PBEsol run on ZrTiAs₂ (112̄0) (P3̄m1, trigonal), 5.5 Å thick finished: nearest-neighbor distance averaged over all atoms = 2.500 Å, film thickness (nucleus to nucleus) = 4.240 Å, minimum distance between any two atoms = 2.390 Å
PBEsol run on Ga₄SeS₃Te₂ (Cm, monoclinic) finished: bulk modulus B0 = 27 GPa
vdW-DF run on Sr₃IrO₆ (R3̄, rhombohedral), chlorine substitutional on oxygen (site 1 of 2), site fraction 1/24 (remark: not the ground state) finished: net magnetic moment of the simulation cell (spin only) = 11 Bohr magnetons, highest spin magnetic moment among all atomic sites = 1.497 Bohr magnetons
r2SCAN run on IST (101̄0) (P3̄m1, trigonal), 14.9 Å thick finished: surface energy γ = 0.42 J m⁻²
HSE12s run on MgLaCoAl2 (P4/mmm), neutral Al vacancy, 30-atom cell finished: average DOS within approximately ±0.4 eV of the Fermi level = 0.388 states/eV per atom
mBEEF run on NdRh₂P₂ (P4/nmm, tetragonal) (remark: doubtful: the cell isn't fully relaxed) finished: average DOS within approximately ±0.2 eV of the Fermi level = 0.502 states/eV per atom, degree of spin polarisation around EF = 12.47 %, highest spin magnetic moment among all atomic sites = 2.897 Bohr magnetons
r2SCAN run on MgAlGaO₄ (Cm, monoclinic) finished: mean electronic dielectric constant ε∞ = 3.254, long-wavelength index of refraction (isotropic average) = 1.804
mBJ run on CsK2YbP2O8 (P-3m1), N substituting for O (site 1 of 2), 1 in 16 (remark: 4f moments left out) finished: net magnetic moment of the simulation cell (spin only) = 1 Bohr magnetons, highest spin magnetic moment among all atomic sites = 0.685 Bohr magnetons
r2SCAN run on CdHgTe₂ (P3m1, trigonal), bismuth substitutional on tellurium (site 4 of 6), site fraction 1/24 finished: unit-cell parameter a = 4.631 Å, c-axis lattice parameter = 22.93 Å, average distance from the dopant site to its 4 nearest neighbors = 2.831 Å, volumetric strain based on volume per atom = 0.222 %
r2SCAN run on titanium trialuminide (I4/mmm, tetragonal), zirconium substitutional on titanium (site 1 of 2), x_Zr = 25% finished: average DOS within approximately ±0.4 eV of the Fermi level = 0.346 states/eV per atom
r2SCAN run on CoNi₄Cu₃ (112̄0) (P3m1, trigonal), 4.9 Å thick finished: average DOS within approximately ±0.2 eV of the Fermi level = 0.858 states/eV per atom, degree of spin polarisation around EF = -69.78 %, highest spin magnetic moment among all atomic sites = 2.077 Bohr magnetons
PBEsol run on AlInB₄N₂Sb₄ (Cm, monoclinic) finished: ΔHf = 0.09 eV/atom
DD-r²SCANH run on Ga₂Al₂AsSb₃ (P4̄m2, tetragonal), indium substitutional on gallium, site fraction 1/8 finished: theoretical widest DOS gap near the Fermi level EF = 1.111 eV, theoretical energy gap between occupied and unoccupied states = 1.111 eV
HSEsol run on MgSnSi2O6 (R3) finished: theoretical smallest valence-to-conduction band gap at the same k-point = 4.210 eV, orientationally averaged effective hole mass (harmonic average) = 1.331 m_0
r2SCAN run on Mg₂Rh₅GaB₂ (P4/mbm, tetragonal), lead substitutional on gallium, site fraction 1/4 finished: average DOS within approximately ±0.4 eV of the Fermi level = 0.254 states/eV per atom
HSE06 run on ScPt₂Zn₂Ga₂ (0001) (R3̄m, rhombohedral), 13.8 Å thick finished: average DOS within approximately ±0.2 eV of the Fermi level = 0.362 states/eV per atom